DFT results

formula; space group; case; theory; remark; result; observed
rock-salt lutetium bismuthide; Fm-3m; -; r²SCAN+rVV10; -; average volume per atom 29 Å3/atom; -
SrAlSiN3; Cc; gap: HSE06, wavelength: 589, thickness: 500; r²SCAN with independent particles and HSE06's gap, where absorption reaches 1 per μm; by direct transitions alone, 0.60 eV above the indirect gap; photon energy at which the absorption coefficient reaches 1 μm⁻¹ 5.20 eV; -
tetragonal Ta3W4; I4/mmm; (112) surface plane; r2SCAN; -; work function 4.4 eV; -
tetragonal Sr2Ta5O9; P4/mmm; -; r2SCAN; -; "density ρ 9.86 g/cm³; energy relative to the most stable decomposition products 48 meV/atom; E_coh per atom 7.12 eV/atom; electronic density of states at the Fermi level N(EF) 0.13 per eV per atom"; -
AgGaTe2; I-42d; -; Boltzmann equation in r²SCAN+rVV10; -; "wave-like tunneling fraction of the lattice thermal conductivity at room temperature from the Boltzmann transport equation with r2SCAN 5.75 %; highest-to-lowest directional ratio of lattice thermal conductivity κl at room temperature obtained by solving the BTE with r2SCAN force constants 1.04; smallest principal value of the lattice thermal conductivity tensor at room temperature from the Boltzmann transport equation with r²SCAN 1.53 W m⁻¹ K⁻¹; average relative linewidth ⟨Γ/ω⟩ at room temperature from the r2SCAN phonon Boltzmann equation 3.32 %; average lattice thermal conductivity at room temperature (r2SCAN+rVV10) 1.57 W m⁻¹ K⁻¹"; thermal conductivity 1 W/(m K) (chalcopyrite, 300 K)
ZnInAsTe; I212121; -; r2SCAN; -; magnetization M 0.0 μ_B/atom; -
orthorhombic Li8Pr7Ge10; Cmmm; -; r²SCAN+rVV10; -; formation energy from the elements -0.8 eV/atom; -
orthorhombic NbI2Cl2; Immm; -; TASK; -; excess of the minimum direct energy gap over Eg (DFT, TASK functional) 0.00 eV; -
tetragonal La2BiO2; I4/mmm; -; PBEsol; -; "logarithmically averaged phonon energy ħω_log including SOC 4.8 meV; intrinsic London penetration depth including spin-orbit interaction 70 nm; intrinsic coherence length ξ0 (SOC included) 2488 nm; electron–phonon coupling constant times mean square phonon energy, including spin–orbit coupling 50 meV²"; -
orthorhombic ZnBeO2; Pna21; temperature: 300; HSE06; -; "κph at room temperature along the most thermally conductive direction, from the BTE at the HSE06 level 23.92 W m⁻¹ K⁻¹; Tr(κL)/3 of the isotope-pure crystal at room temperature from the phonon Boltzmann equation with HSE06 23.78 W m⁻¹ K⁻¹; Γ_4ph/Γ_total of heat-carrying modes (300 K, BTE, HSE06) 3.0 %; Λ50 at room temperature (phonon BTE, HSE06) 198.2 nm; κ_lat (a axis, 300 K, HSE06 BTE) 20.35 W m⁻¹ K⁻¹; κ_lat along the b axis at room temperature from the phonon Boltzmann equation in HSE06 23.82 W m⁻¹ K⁻¹"; -
tetradymite-type Sb2Te2S; -; temperature: 600, bands: hse06, carriers: holes, doping: 19; perturbation theory (r²SCAN); -; electronic relative permittivity εel provided to AMSET 21.1; -
cubic Fe3Ni13; Im-3m; (111) surface plane; r2SCAN; -; γ_surf 2.2 J m⁻²; -
orthorhombic Ca2Ni3Si5; Ibam; (321) surface plane, without spin polarization; r2SCAN; -; work function 4.0 eV; -
orthorhombic NbMoB; Cmcm; (001) surface plane; r2SCAN; -; γ_surf 3.5 J m⁻²; -
tetragonal CaLa2Se4; I-42d; -; r²SCAN+rVV10; -; formation energy from the elements -2.3 eV/atom; -
CdZnS2; R3m; temperature: 300; Boltzmann equation in PET-MAD, on a structure that the potential relaxed and DFT didn't; -; "MLIP-BTE ⟨κ_lat⟩ at room temperature 9.24 W m⁻¹ K⁻¹; κph at room temperature along the most thermally conductive direction, from the BTE using a machine learning potential (MLP) 9.43 W m⁻¹ K⁻¹; min. principal κL (300 K, BTE, MLIP) 8.87 W m⁻¹ K⁻¹; κph anisotropy ratio (max/min, 300 K, MLFF + BTE) 1.06; mean phonon thermal conductivity κph at room temperature for isotopically pure material (Boltzmann transport, machine-learned force field) 9.66 W m⁻¹ K⁻¹; mean frequency-normalised phonon linewidth at room temperature from MLIP-based Boltzmann transport 1.90 %"; -
orthorhombic P4ON6; Pnnm; -; HSE06; -; calculated bandgap 6.0 eV; -
rhombohedral Ti4WC5; R-3m; element: W; a learned potential, harmonic, on a structure that the potential relaxed and DFT didn't; -; "minimum optical mode frequency at Γ from a machine-learning force field (MLFF, imaginary modes negative) 101 cm⁻¹; highest Γ-point phonon frequency without LO-TO splitting (machine-learning potential) 732 cm⁻¹; lowest cell-doubling zone-boundary phonon frequency (MLIP, imaginary modes shown as negative) 58 cm⁻¹; frequency of the most unstable phonon mode with a machine-learned interatomic potential (negative, or 0 if all modes are stable) 0 cm⁻¹; maximum phonon frequency (machine-learning potential) 742 cm⁻¹; mean phonon frequency ⟨ω⟩ (MLIP) 441 cm⁻¹"; -
orthorhombic LaAl; Cmcm; -; anisotropic Eliashberg theory in r²SCAN; -; anisotropic Eliashberg Tc (r2SCAN, with any spin-orbit correction) 0.0 K; -
monoclinic Bi3ScS6; P21/m; temperature: 300; Boltzmann equation in r²SCAN+rVV10; -; "κl,avg (300 K, phonon BTE, r2SCAN) 1.22 W m⁻¹ K⁻¹; smallest principal value of the lattice thermal conductivity tensor at room temperature from the Boltzmann transport equation with r²SCAN 0.61 W m⁻¹ K⁻¹; highest-to-lowest directional ratio of lattice thermal conductivity κl at room temperature obtained by solving the BTE with r2SCAN force constants 3.17; average relative linewidth ⟨Γ/ω⟩ at room temperature from the r2SCAN phonon Boltzmann equation 3.70 %; wave-like tunneling fraction of the lattice thermal conductivity at room temperature from the Boltzmann transport equation with r2SCAN 24.00 %"; -
monoclinic potassium bisulfide; P21/m; (100) surface plane; r2SCAN; -; γ_surf 0.2 J m⁻²; -
triclinic Ag5Au4Zn2; P-1; (1-12) surface plane; r2SCAN; -; work function 4.7 eV; -
Y2ZnO4; C2/m; -; r²SCANh; -; "high-frequency dielectric constant 3.61; lowest optical phonon frequency at Γ 57 cm⁻¹; top of the phonon spectrum at Γ with the LO–TO correction applied 758 cm⁻¹"; -
tetragonal Zr5Ni4Al; P4/m; -; r2SCAN; -; average volume per atom 17 Å3/atom; -
tetragonal AcHg6; P4/mmm; -; r²SCAN, with independent particles; -; "film extinction coefficient at 193 nm 1.21; film refractive index at 193 nm 0.93"; -
tetragonal CaSc4Rh5; P4/mmm; -; anisotropic Eliashberg theory in r²SCAN; -; anisotropic Eliashberg Tc (r2SCAN, with any spin-orbit correction) 0.0 K; -
B2 strontium sulphide; -; (111) surface plane; r2SCAN; -; γ_surf 0.5 J m⁻²; -
Mn3Fe; Immm; double counting: fixed, bands: r2scan, kelvin: 600; r²SCAN+DMFT at 600 K with a fixed double counting, paramagnetic, with an assumed rate for phonons; -; "dc resistivity ρ at T = 600 K (DMFT) 69 uOhm cm; Seebeck coefficient S at T = 600 K from dynamical mean-field theory -0.5 μV/K"; -
triclinic Hf7N8; P-1; -; r2SCAN; -; average volume per atom 12 Å3/atom; -
CuHg2AlS4; I-4; -; an optimally tuned hybrid with spin-orbit coupling; -; calculated bandgap 1.5 eV; -
Ba5Hf4S13; I4/mmm; -; r²SCAN+rVV10; -; formation energy from the elements -2.2 eV/atom; -
monoclinic Ca2CoReO6; P21/c; -; r²SCAN+U; -; bulk modulus K 152 GPa; -